Simulation summary

DFT-PBE predicts that the (001) surface of Zr3VO8 (Immm) (6.8 Å film) has an ionization potential of 4.63 eV. DFT-PBE predicts that a (11-20)-oriented surface of lithium gallium ditelluride (R3m) (19.8 Å film) has an ionization potential of 5.05 eV. DFT-HSE06 predicts that a sheet of Sn<sub>3</sub>S<sub>2</sub>Se<sub>3</sub>Te (remark: doubtful) has an ionization potential of 5.84 eV. PBE+D3 predicts that a (0001)-oriented surface of hexagonal lanthanum sesquioxide (P-3m1) (6.0 Å film) has an ionization potential of 5.52 eV.